DFT (r2SCAN) predicts that orthorhombic NaAg3O2 (Ibam) has a density of 6.62 g/cm³, an energy above competing phases of -25 meV/atom and a cohesive energy of 3.13 eV/atom. DFT (PBEsol) gives tetragonal TiV3 (P4/nmm) a density of 6.02 g/cm³, an energy above competing phases of 37 meV/atom and a states at Fermi level of 1.71 per eV per atom. rev-vdW-DF2 gives orthorhombic NaCl·H2O (Pmma) a density of 1.79 g/cm³ and an energy above competing phases of 18 meV/atom. r2SCAN+rVV10 predicts that NaLiZnS2 (P3m1) has a density of 2.96 g/cm³ and a cohesive energy of 3.37 eV/atom. Measurements on NaLiZnS2 (P-3m1) find a density of 2.885 g/cm³ (calculated from X-ray cell). DFT (r2SCAN) gives orthorhombic Ti3CSe (Cmcm) a density of 5.64 g/cm³, an energy above competing phases of -20 meV/atom, a cohesive energy of 5.85 eV/atom and a states at Fermi level of 0.43 per eV per atom. DFT (r2SCAN) gives tetragonal Ta5Mn3 (P4/mmm) a density of 14.67 g/cm³, an energy above competing phases of 13 meV/atom, a cohesive energy of 6.23 eV/atom and a states at Fermi level of 0.30 per eV per atom. rev-vdW-DF2 predicts that TiTe5 (Cmcm) has a density of 6.03 g/cm³, an energy above competing phases of 9 meV/atom and a states at Fermi level of 0.21 per eV per atom. rev-vdW-DF2 gives orthorhombic chlorotrifluoromethane (CClF3) (Cmc2_1) a density of 2.10 g/cm³ and an energy above competing phases of 17 meV/atom. optB86b-vdW gives Li3BN2 (P42/mnm) a density of 1.77 g/cm³ and an energy above competing phases of -184 meV/atom. In the lab, Li3BN2 (α, tetragonal, P42212) shows a density of 1.75 g/cm³ (experimental density). DFT (PBEsol) predicts that BaNb7O9 (P4/mmm) has a density of 7.18 g/cm³, an energy above competing phases of -4 meV/atom and a states at Fermi level of 0.28 per eV per atom. DFT (r2SCAN) predicts that Ruddlesden-Popper Ba2RuO4 has a density of 6.74 g/cm³, an energy above competing phases of -8 meV/atom and a states at Fermi level of 0.30 per eV per atom. r2SCAN+rVV10 gives orthorhombic Tm3S4 (Cmmm) a density of 6.75 g/cm³, an energy above competing phases of 4 meV/atom and a states at Fermi level of 0.21 per eV per atom. DFT (r2SCAN) gives tetragonal SiS2 (I-42d) a density of 2.28 g/cm³, an energy above competing phases of 22 meV/atom and a cohesive energy of 4.26 eV/atom. In experiments on SiS2 (Ibam), the density is 2020 kg/m³, or 2.02 g/cm³ (298 K) and the cohesive energy is 4.21 eV per atom (heats of formation). vdW-DF3-opt2 predicts that ThMgC (P4/nmm) has a density of 7.42 g/cm³, an energy above competing phases of -17 meV/atom and a states at Fermi level of 0.27 per eV per atom. DFT (r2SCAN) predicts that tetragonal Cu2TeBr (I-42d) has a density of 5.72 g/cm³, an energy above competing phases of 68 meV/atom, a cohesive energy of 3.02 eV/atom and a states at Fermi level of 0.88 per eV per atom. DFT (r2SCAN) gives TiZnGa2 (P4/mmm) a density of 7.07 g/cm³, an energy above competing phases of -8 meV/atom, a cohesive energy of 3.37 eV/atom and a states at Fermi level of 0.26 per eV per atom. DFT (r2SCAN) predicts that rhombohedral In3GaO6 (R3) has a density of 7.13 g/cm³, an energy above competing phases of 43 meV/atom and a cohesive energy of 4.58 eV/atom. DFT (r2SCAN) predicts that cubic Zr3Al3N (Fd-3m) has a density of 5.32 g/cm³, an energy above competing phases of 38 meV/atom, a cohesive energy of 5.60 eV/atom and a states at Fermi level of 0.47 per eV per atom. r2SCAN+U gives cubic Y2V2O7 (Fd-3m) a density of 5.20 g/cm³ and an energy above competing phases of 40 meV/atom. r2SCAN+rVV10 predicts that rhombohedral RbK2Ag3P2 (R-3m) has a density of 4.35 g/cm³, an energy above competing phases of -15 meV/atom and a cohesive energy of 2.81 eV/atom. DFT (PBEsol) gives hexagonal Re2N (P6_3/mmc) a density of 18.95 g/cm³, an energy above competing phases of 29 meV/atom and a states at Fermi level of 0.37 per eV per atom. r2SCAN+rVV10 predicts that CaCdSeS (P3m1) has a density of 3.93 g/cm³, an energy above competing phases of 166 meV/atom and a cohesive energy of 3.77 eV/atom. r2SCAN+U predicts that monoclinic Nd2CoPtO6 (P2_1/c) has a density of 8.62 g/cm³ and an energy above competing phases of -30 meV/atom. DFT (r2SCAN) predicts that monoclinic LaCF (C2/m) has a density of 5.67 g/cm³, an energy above competing phases of -23 meV/atom, a cohesive energy of 6.36 eV/atom and a states at Fermi level of 0.26 per eV per atom.